a short-circuited RuO2(100)/Hf0.5Zr0.5O2(001)/RuO2(100) capacitor with a polar Pca2_1 film and O-terminated electrodes (8 cation planes thick, ordered alloy, rutile RuO2 strained to fit the film, abrupt single-domain model, polarization counted from cubic fluorite, with 1/2 O removed and 1/2 N added for each outermost cation at its top interface, polarized toward the top interface) was studied in spin-polarized r²SCAN+rVV10 on geometries relaxed without spin (remark: not checked against measurements; an electrode reconstructed; an energy is sensitive to spin; the film became distorted at an interface; the reference film became distorted at an interface; includes any change in the interface's reconstruction), where its energy change from the stoichiometric interface (relative to O2 and N2 at 0 K, uncorrected) equals 3.24 eV per O replaced.
Within RPBE//r²SCAN+rVV10, the ligand transfer F* + ZrCl4 → Cl* + ZrFCl3, which hands Cl to a top Zn atom (originally bonded to 4 F and 1 O) on fluorinated wurtzite ZnO(10-10), with 11.9 F per nm² (1.34 nm² cell) (remark: r2SCAN+rVV10 missed its lab check on barriers; a higher saddle may lie on the way; other bonds change too; the surface is metastable, as it has a lower form) is found to have an activation barrier relative to the adsorbed state of 0.21 eV.
the gas-phase reaction Rh(hfac)(CO)2 + HI → RhI(CO)2 + Hhfac (Hhfac: hexafluoroacetylacetone (enol), hfac: hexafluoroacetylacetonate) was studied in ωB97M-V//ωB97X-D3(BJ) (remark: this method missed its lab check on transition metals' reaction enthalpies), where its Δ_rH(298 K) equals 57.8 kJ mol⁻¹, its Gibbs free energy of reaction at 100 °C and 1 bar equals 36.7 kJ mol⁻¹, its Gibbs free energy of reaction at 200 °C and 1 bar equals 30.8 kJ mol⁻¹, its Gibbs free energy of reaction at 300 °C and 1 bar equals 25.1 kJ mol⁻¹ and its Gibbs free energy of reaction at 400 °C and 1 bar equals 19.4 kJ mol⁻¹.
Within DD-r²SCAN + one-dimensional multiphonon theory with HSE06 coupling, F on N's site next to S on N's site in wurtzite GaN (space group P63mc) (net spin 1 μB at charge +2 and 0 μB at charge +1) (remark: one charge is never the lowest (negative U); the pair isn't bound at some charges; from an extrapolated curve; such values missed their lab check badly, and real capture can be far faster) is found to have an electron capture cross section by direct multiphonon emission at 300 K for the defect in charge state +2 of 3.3e-14 cm².